Computed values

| compound | space group | method | result |
|---|---|---|---|
| hexagonal Sc4CuC2Sb | P-6m2 | r²SCAN | states at Fermi level with spin-orbit coupling 0.35 per eV per atom |
| monoclinic Ba3Ge2As4 | C2/c | r²SCAN+rVV10 | hole mass (at 14° from the normal to the ab plane) 0.54 m_e; hole mass (at 14° from a) 1.4 m_e; hole mass (along b) 2.6 m_e |
| C3H6AuIN2S | P21/c | r²SCAN+rVV10 | distance to the next valence band 0.00 eV |
| tetragonal Cs2NiBrCl6 | I4/mmm | r²SCAN+U+rVV10 | field gradient Vzz (Cs) -0.46 ×10²¹ V/m²; field gradient's asymmetry (Cs) 0.10; quadrupole coupling size (Cs) 0.038 MHz; highest NQR line (Cs) 0.008 MHz; field gradient Vzz (Ni) 13.0 ×10²¹ V/m²; field gradient's asymmetry (Ni) 0.00 |
| C12H13N3O2S | P-1 | r²SCAN+rVV10 shifted to the HSE06 gap | onset of direct absorption at 1 per μm 4.03 eV; calculated onset above band gap 0.27 eV; onset of direct absorption at 10 per μm 4.09 eV; direct absorption at 589 nm 0.00 per μm; efficiency of an ideal solar cell 0.5 μm thick by direct absorption 0.0 % |
| monoclinic Sr2Pd3Si2 | C2/m | r²SCAN | unscreened plasma energy of free electrons 3.26 eV; least unscreened plasma energy over polarisations 0.85 eV; lowest plasmon 12.67 eV; plasmonic quality −ε1/ε2 at 633 nm 0.14; sunlight absorbed by an opaque piece 47 %; daylight through a 10 nm film 41 % |
| tetragonal Ba2HfSe4 | I4/mmm | r²SCAN+rVV10 | shear modulus 27.4 GPa; Young's modulus 70.5 GPa; Poisson ratio 0.28; density 5.93 g/cm³; hydrostatic bulk modulus 54.5 GPa; universal anisotropy index 0.71 |
| tetragonal Fe3Rh4Ge | P4/mmm | r²SCAN | interband ε2 (3 eV) 19; interband ε2 (5 eV) 7.6 |